First-principles data

hybrid DFT (HSE06) run on zinc-blende cadmium telluride (F-43m), bismuth-for-cadmium substitution finished: distance from the Bi atom to its nearest neighbour, Te (charge +1) = 2.94 Å, displacement of the Bi atom from the lattice site (charge +1) = 0.13 Å, distance from the Bi atom to its nearest neighbour, Te (charge 0) = 2.95 Å, displacement of the Bi atom from the lattice site (charge 0) = 1.00 Å